compound  space group  case  functional  remark  result
glassy SiO<sub>2</sub>  -  one Ne atom  transition-state theory on r2SCAN+rVV10  not checked against measurements; a learned potential made the glass; uncertain by an order of magnitude or more  decadic logarithm of the gas permeability coefficient in mol/(m s Pa), low-concentration limit, 25 °C, median of 5 model cells -18.3
Si–N bond-breaking reaction of water, assisted by H<sub>3</sub>PO<sub>4</sub>, with the SiF-NH corner unit of a silicon nitride model cage (Si<sub>4</sub>(NH)<sub>6</sub>, remaining corners bearing H) in aqueous medium  -  3 further explicit waters, etchant at 1 mol/L, associative path  PBE0-D3(BJ)/SMD//B3LYP-D4  this method missed its lab check; ωB97M-V's Si-N barriers are far below those from measured etch rates  free energy of activation ΔG<sub>act</sub> (25 °C, max. rise from reactants or any prior minimum) 17.0 kJ mol⁻¹; per-bond log10 TST rate (rate in s⁻¹) for 1 M etchant at T = 25 °C 9.8
AlN(0001), with NH2 on three in four of the top Al atoms and NH3 on the rest, after replacing 9.0 NH2 per nm² by Br  -  1.00 nm² cell  HSE06//r2SCAN+rVV10  a rebuilt layer, which a real surface needn't reach; the polar slab has an unscreened field  ΔV<sub>vac</sub> relative to the unmodified surface, referenced to the bulk-like potential in the slab interior 2.57 eV
the reaction CH3CCHCCH2* → CH3CCHCCH* + H* on Co/Si-terminated CoSi(100)  -  -  harmonic transition-state theory on RPBE//rev-vdW-DF2  -  base-10 logarithm of the forward reaction rate constant in s⁻¹ at 200 °C 10.7; base-10 logarithm of the forward reaction rate constant in s⁻¹ at 300 °C 11.1; base-10 logarithm of the forward reaction rate constant in s⁻¹ at 400 °C 11.4; log10 of the site-normalized backward rate constant in s⁻¹ at unit coverages, 300 °C 9.7
H_O in a-InGaO (In:Ga = 1:2)  -  mean over sites  HSE06 (relaxed in HSE06)  a learned potential made the glass; not checked against measurements  smallest activation energy for an elementary H jump between metal cations, charge state +1 1.41 eV; lowest E<sub>b</sub>, metal-bound H → OH, single hop, charge +1 1.28 eV
monoclinic ZrHfO<sub>4</sub>  Pc, no. 7  migration of the Ge interstitial, an ordered alloy, path: the lowest for long-range travel along one line, charge +4  PBEsol  not checked against measurements  barrier height for migration 2.27 eV
amorphous indium gallium zinc oxide with an atomic ratio of In:Ga:Zn = 5:1:6  -  In atom (neighbours O at 2.05, 2.06, 2.08 and 2.11 Å; nearest metal Zn at 3.23 Å; 2.56 Å from the defect) at an O vacancy holding two H (charge +1; as two H on metals; the missing O was bonded to 2 In and 1 Ga; nearest metals Ga at 1.7 Å, In at 2.1 Å, Zn at 3.1 Å, In at 3.3 Å and Zn at 3.3 Å)  HSE06 on r2SCAN geometries  a learned potential made the glass; the structure isn't a minimum in HSE06; this method's Ga and In couplings were 30 to 70% too small in two measured radicals; the isotropic part lacks core polarization; this form is never the stable one in HSE06  ¹¹⁵In hyperfine tensor average (A<sub>xx</sub> + A<sub>yy</sub> + A<sub>zz</sub>)/3 -63.5 MHz; smallest-magnitude principal value of the ¹¹⁵In hyperfine tensor -61.7 MHz; principal ¹¹⁵In hyperfine coupling constant of intermediate magnitude -63.7 MHz; ¹¹⁵In HFCC (largest-magnitude principal component) -65.1 MHz
beta-Si<sub>3</sub>N<sub>4</sub>  -  antisite N on the Si sublattice (N<sub>Si</sub>), charge 0, spin 1/2, about C1 symmetry, nucleus: Si with 4 N at 1.72 to 1.79 Å, 2.76 Å from the atom with the most spin  HSE06  -  net spin within the atom's Voronoi cell 0.009 electrons; local s-channel spin population (PAW-sphere projection) 0.001 electrons; l = 1 component of the spin population in the atom's PAW sphere 0.002 electrons; d contribution to the site's PAW-sphere spin magnetisation 0.003 electrons